When a surface Si atom (bonded to 4 Ni and Si, and to F and Mo of the adsorbate; 0.1 Å above the adsorbate-free surface's top heavy atom) beside reacted MoF6 (split into F4Mo (on Ni and Si) and 2 × F (on Si)) on NiSi(010) (clean surface, Pnma indexing, b = shortest axis) (coverage 0.89 × 10¹⁴ cm⁻²) is calculated with r2SCAN+rVV10 (remark: the thin slab distorts; the surface is metastable, as it has a lower form; other products may be lower), the shortest bond length Si-Ni is 2.30 Å, the longest bond length Si-Ni is 2.42 Å, the bond length Si-Si is 2.60 Å, the bond length Si-F (to the adsorbate) is 1.73 Å and the bond length Si-Mo (to the adsorbate) is 2.51 Å.